First-principles data

PET-OMat-S (machine-learned potential) run on SnSiC in P-3m1 finished: elastic constant C44 = 37.77 GPa, Poisson's ratio (Hill average) = 0.242, longitudinal speed of sound in a polycrystal = 5.847 km/s, transverse speed of sound in a polycrystal = 3.409 km/s, elastic Debye temperature = 428.1 K
SevenNet-0 (machine-learned potential) run on RbHgAlF6 in P312 finished: elastic constant C44 = 10.42 GPa, Poisson's ratio (Hill average) = 0.316, longitudinal speed of sound in a polycrystal = 3.089 km/s, transverse speed of sound in a polycrystal = 1.601 km/s, elastic Debye temperature = 201.9 K
MACE-MPA-0 (machine-learned potential) run on Ir3Ni3Ge2Si in P-62m finished: elastic constant C44 = 76.91 GPa, Poisson's ratio (Hill average) = 0.382, longitudinal speed of sound in a polycrystal = 4.818 km/s, transverse speed of sound in a polycrystal = 2.108 km/s, elastic Debye temperature = 301.6 K
PET-OMat-S (machine-learned potential) run on PdAuPtSn2 in P3m1 finished: elastic constant C44 = 6.43 GPa, Poisson's ratio (Hill average) = 0.443, longitudinal speed of sound in a polycrystal = 3.228 km/s, transverse speed of sound in a polycrystal = 1.029 km/s, elastic Debye temperature = 128.1 K
SevenNet-0 (machine-learned potential) run on NaBiSn2O6 in R3 finished: elastic constant C44 = 60.42 GPa, Poisson's ratio (Hill average) = 0.287, longitudinal speed of sound in a polycrystal = 5.277 km/s, transverse speed of sound in a polycrystal = 2.886 km/s, elastic Debye temperature = 402.6 K
SevenNet-l3i5 (machine-learned potential) run on InSnSb in P3m1 finished: elastic constant C44 = 16.12 GPa, Poisson's ratio (Hill average) = 0.339, longitudinal speed of sound in a polycrystal = 2.614 km/s, transverse speed of sound in a polycrystal = 1.289 km/s, elastic Debye temperature = 137.3 K
PET-OMAD-S (machine-learned potential) run on rhombohedral BaTiO3 in R3m finished: elastic constant C44 = 40.22 GPa, Poisson's ratio (Hill average) = 0.297, longitudinal speed of sound in a polycrystal = 5.541 km/s, transverse speed of sound in a polycrystal = 2.977 km/s, elastic Debye temperature = 423.3 K [experiment: BaTiO3 (P4mm): Poisson's ratio 0.34 (296 K), longitudinal speed of sound 5.47 km/s (thickness mode of piezoelectric plate), transverse speed of sound 3.03 km/s (density 5.5 g/cm3)]
MACE-MPA-0 (machine-learned potential) run on PtNi2Ga in I-4m2 finished: elastic constant C44 = 83.56 GPa, Poisson's ratio (Hill average) = 0.355, longitudinal speed of sound in a polycrystal = 4.669 km/s, transverse speed of sound in a polycrystal = 2.213 km/s, elastic Debye temperature = 316.9 K
PET-OMAD-S (machine-learned potential) run on Ba2AuO2I in R-3m finished: elastic constant C44 = 8.87 GPa, Poisson's ratio (Hill average) = 0.371, longitudinal speed of sound in a polycrystal = 2.924 km/s, transverse speed of sound in a polycrystal = 1.324 km/s, elastic Debye temperature = 146.4 K
PET-OMat-S (machine-learned potential) run on MgNaAgSnS4 in I-4 finished: elastic constant C44 = 16.48 GPa, highest zone-centre vibration of the computed cell = 330.8 cm⁻¹, Poisson's ratio (Hill average) = 0.359, longitudinal speed of sound in a polycrystal = 4.191 km/s, transverse speed of sound in a polycrystal = 1.967 km/s, elastic Debye temperature = 223.9 K
SevenNet-l3i5 (machine-learned potential) run on Ba2CaRuSe6 in I4/m finished: elastic constant C44 = 10.28 GPa, Poisson's ratio (Hill average) = 0.362, longitudinal speed of sound in a polycrystal = 3.351 km/s, transverse speed of sound in a polycrystal = 1.556 km/s, elastic Debye temperature = 171.1 K
PET-MAD-S 1.6+D3(BJ) (machine-learned potential) run on Li2AgBiCl6 in R3 finished: elastic constant C44 = 10.77 GPa, Poisson's ratio (Hill average) = 0.325, longitudinal speed of sound in a polycrystal = 3.283 km/s, transverse speed of sound in a polycrystal = 1.671 km/s, elastic Debye temperature = 197.4 K
PET-OMAD-S (machine-learned potential) run on Cd5In2S8 in I-4m2 finished: elastic constant C44 = 25.33 GPa, highest zone-centre vibration of the computed cell = 317.8 cm⁻¹, Poisson's ratio (Hill average) = 0.331, longitudinal speed of sound in a polycrystal = 3.773 km/s, transverse speed of sound in a polycrystal = 1.895 km/s, elastic Debye temperature = 216.4 K
PET-OMAD-S (machine-learned potential) run on LaNbSi3 in P6_3/mmc finished: elastic constant C44 = 57.44 GPa, Poisson's ratio (Hill average) = 0.262, longitudinal speed of sound in a polycrystal = 6.127 km/s, transverse speed of sound in a polycrystal = 3.481 km/s, elastic Debye temperature = 432.9 K
PET-OMAD-S (machine-learned potential) run on MgLu2HfO6 in R-3 finished: elastic constant C44 = 73.22 GPa, Poisson's ratio (Hill average) = 0.228, longitudinal speed of sound in a polycrystal = 5.288 km/s, transverse speed of sound in a polycrystal = 3.138 km/s, elastic Debye temperature = 444.8 K
LDA run on BaCuAs in P-6m2 finished: elastic constant C44 = 34.41 GPa, Poisson's ratio (Hill average) = 0.251, longitudinal speed of sound in a polycrystal = 4.240 km/s, transverse speed of sound in a polycrystal = 2.446 km/s, elastic Debye temperature = 282.2 K